{"compound": "Ni₅Ir", "space_group": "Amm2, No. 38", "system": "Mössbauer hyperfine parameters of 193Ir", "method": "r²SCAN", "iridium isomer shift referenced to metallic iridium [mm/s]": 1.07}
{"compound": "CuMn(PO4)2", "space_group": "P1", "method": "r²SCAN+U", "V/N [Å^3/atom]": 11.6}
{"compound": "Cu₂HgSnSe₃S", "space_group": "Cm, No. 8", "method": "r²SCAN", "5p-projected electron count per Sn site in the occupied bands": 2.0, "4p-projected electron count per Se site in the occupied bands": 4.7, "band center ε_4p − EF of occupied Se states [eV]": -3.63, "3p-projected electron count per S site in the occupied bands": 4.8, "band center ε_3p − EF of occupied S states [eV]": -4.13}
{"compound": "AgGaAl₂", "space_group": "R3̄m, No. 166", "method": "r²SCAN", "plasma energy [eV]": 9.07, "rms Fermi velocity ⟨v_F²⟩^(1/2) [×10⁵ m/s]": 13.2, "ρ0 × λ [×10⁻¹⁶ Ω m²]": 8.32, "lowest free-carrier plasma energy [eV]": 7.40, "largest principal value of ωp [eV]": 9.79, "ρλ product along the best axis [×10⁻¹⁶ Ω m²]": 7.34}
{"compound": "Pd₇GaAs₂", "space_group": "I4/mmm, No. 139", "method": "r²SCAN", "elastic stiffness C11 [GPa]": 208, "elastic stiffness C12 [GPa]": 139, "elastic stiffness C13 [GPa]": 138, "elastic stiffness C33 [GPa]": 194, "elastic stiffness C44 [GPa]": 60.8, "elastic stiffness C66 [GPa]": 66.7}
{"compound": "SrGaPuO₅", "space_group": "C2/c, No. 15", "method": "r²SCAN", "effective density of states at the valence band edge at 300 K [cm⁻³]": 2.1e+20, "splitting between the top valence band and the next same-spin band [eV]": 0.21, "energy distance to the opposite-spin VBM [eV]": 1.12}
{"compound": "Co4AlS8", "space_group": "F-43m", "method": "r²SCAN", "Co-3d N(EF) per eV per Co atom": 1.09, "Al-3p N(EF) per eV per Al atom": 0.015, "S-3p N(EF) per eV per S atom": 0.57}
{"compound": "CsRbK₂Sb₂O₅", "space_group": "Cm, No. 8", "method": "r²SCAN", "V/N [Å^3/atom]": 23.7}
{"compound": "Ba₃Pd₂Au₃", "space_group": "Cmcm, No. 63", "method": "r²SCAN", "V/N [Å^3/atom]": 29.0}
{"compound": "Zr2PdGe2", "space_group": "P4/mbm", "method": "r²SCAN", "bare conduction-electron plasma energy Ep [eV]": 2.51, "minimum unscreened ħω_p over polarizations [eV]": 2.46, "position of the lowest plasmon resonance [eV]": 17.28, "solar-weighted absorptance of an optically thick sample [%]": 49, "daylight transmission at 10 nm thickness [%]": 27, "hyperbolic bandwidth [eV]": 0.00}
{"compound": "GdNiSi2", "space_group": "Cmcm", "method": "r²SCAN", "remark": "metallic, and in good metals electrons carry most of the heat", "bulk-to-shear modulus ratio": 1.73, "longitudinal wave velocity [km s⁻¹]": 5.73, "speed of sound (transverse waves) [km s⁻¹]": 3.27, "vm [km s⁻¹]": 3.64, "characteristic Debye temperature Θ [K]": 426, "κ_min [W/(m K)]": 1.1}
{"compound": "Li6Ir2Ge", "space_group": "R-3m", "method": "r²SCAN", "Fermi-level density of states [per eV per atom]": 0.37}
{"compound": "KTlMoCl₆", "space_group": "P3̄1c, No. 163", "method": "r²SCAN+U+rVV10", "⟨V_Bader⟩(K) [Å3]": 21.9, "⟨V_Bader⟩(Tl) [Å3]": 33.1, "⟨V_Bader⟩(Mo) [Å3]": 12.4, "⟨V_Bader⟩(Cl) [Å3]": 33.0}
{"compound": "Zr5RuCu4", "space_group": "P4/mmm", "method": "r²SCAN", "intensity reflection coefficient at 450 nm [%]": 43, "intensity reflection coefficient at 550 nm [%]": 50, "intensity reflection coefficient at 633 nm [%]": 53, "intensity reflection coefficient at 650 nm [%]": 54}
{"compound": "C₁₄H₉LaN₂O₁₀", "space_group": "P1̄, No. 2", "method": "r²SCAN with spin–orbit coupling", "spin-orbit-induced spin splitting in the valence band [meV]": 0.00, "valence-band linear Rashba/Dresselhaus spin-splitting coefficient [eV Å]": 0.00, "spin splitting ΔCB [meV]": 0.00, "conduction-band spin-splitting constant α [eV Å]": 0.00}
{"compound": "Pd₅TlSe", "space_group": "P4/mmm, No. 123", "method": "r²SCAN", "V/N [Å^3/atom]": 16.9}
{"compound": "La₈Sb₃Te₄S", "space_group": "R3̄m, No. 166", "method": "r²SCAN+rVV10", "S-3p N(EF) per eV per S atom": 0.031}
{"compound": "ScTaFeCo", "space_group": "F4̄3m, No. 216", "method": "r²SCAN", "Fermi-level density of states [per eV per atom]": 0.42}
{"compound": "CaZnGa", "space_group": "C2/m, No. 12", "method": "r²SCAN", "Fermi-level density of states [per eV per atom]": 0.38}
{"compound": "Ca₂PdSn₆", "space_group": "Amm2, No. 38", "method": "r²SCAN", "N(EF) including spin-orbit coupling [per eV per atom]": 0.38}
{"compound": "C₁₄H₉CuN₆S", "space_group": "P1̄, No. 2", "method": "r²SCAN with spin–orbit coupling", "spin-orbit-induced spin splitting in the valence band [meV]": 0.00, "valence-band linear Rashba/Dresselhaus spin-splitting coefficient [eV Å]": 0.00, "spin splitting ΔCB [meV]": 0.00, "conduction-band spin-splitting constant α [eV Å]": 0.00}
{"compound": "Pd3Zn3Al", "space_group": "R-3m", "method": "r²SCAN", "V/N [Å^3/atom]": 15.4}
{"compound": "CaBi₇Ti₆O₂₄", "space_group": "P1, No. 1", "method": "r²SCAN", "Vzz(Ca) [×10²¹ V/m²]": -1.29, "electric field gradient asymmetry η at the calcium nucleus": 0.43, "absolute value of eQV_zz/h at the calcium nucleus [MHz]": 1.27, "highest zero-field quadrupole resonance frequency of the Ca nuclei [MHz]": 0.268}
{"compound": "AgPd₂Te₄", "space_group": "P2/m, No. 10", "method": "r²SCAN+rVV10", "nearest-neighbour Pd–Te distance [Å]": 2.67, "nearest-neighbour Ag–Pd distance [Å]": 2.80}